crystal	space group	theory	result
GaMo₃NPt	P2₁3, #198	DFT-r2SCAN	reflectance (450 nm) 55 %; reflectance (550 nm) 59 %; reflectance (633 nm) 60 %; reflectance (650 nm) 59 %
CoLa₂O₆Zn	R-3, #148	r²SCAN+U	mean Bader charge (La) 2.16 e; mean Bader charge (Zn) 1.41 e; mean Bader charge (Co) 1.66 e; mean Bader charge (O) -1.23 e
terbium aluminum borate	R32, #155	DFT-r2SCAN	electrons per atom (filled shells, O 2p) 5.0; band centre from the valence band top (filled shells, O 2p) -2.97 eV
Li₅N₄Np	Immm, #71	DFT-r2SCAN	computed band gap 0.69 eV
LaGa2Ge2	I4/mmm	DFT-r2SCAN	formation energy -0.44 eV per atom
BiGaLu₂S₆	P2₁/m, #11	r²SCAN+rVV10	volume 24.1 Å³ per atom
AgAs₂O₆	C2/m, #12	DFT-r2SCAN	mean spins with what they induce (Ag) 1 μB
CuNi₃Sc₂	P6₃/mmc, #194	DFT-r2SCAN	nearest neighbours (Ni–Cu) 2.43 Å; nearest neighbours (Sc–Ni) 2.81 Å
CrFeV₆	C2/m, #12	DFT-r2SCAN	plasma frequency 3.59 eV; rms Fermi velocity 2.84 ×10⁵ m/s; resistivity times mean free path 11.8 ×10⁻¹⁶ Ω m²; lowest plasma frequency 3.24 eV; highest plasma frequency 3.93 eV; resistivity times mean free path along best axis 9.58 ×10⁻¹⁶ Ω m²
Co₃RuY₃	Cmcm, #63	DFT-r2SCAN	largest spin moment within a sphere 1.61 μB; best other order less best altermagnet -97 meV per magnetic atom
In3PaBr7	Cm	r²SCAN+rVV10	distance to the next valence band of its spin 0.84 eV; distance to the valence top of the other spin 0.85 eV
YTiIr2Ga	I-4m2	DFT-r2SCAN	mean Bader charge (Y) 1.81 e; mean Bader charge (Ti) 1.44 e; mean Bader charge (Ir) -1.77 e; mean Bader charge (Ga) 0.28 e